Computed values

rhombohedral NaAgPbCdCl6 (space group No. 146) / DFT-HSE06 (remark: doubtful: it includes the strain energy of another functional's geometry) / alloy formation enthalpy from the R3 parent compounds Na2PbCdCl6 and Ag2PbCdCl6 -0.129 meV/atom